DFT results

At the rVV10 level, rhombohedral HgMg2I4 in R-3m shows a volume of 35.4 Å³ per atom.
According to DFT-LDA, orthorhombic CuCo3Ti4 in Pmmm (sheared by +3% between the [100] and [010] axes) has a net moment of 0.00 μB per atom.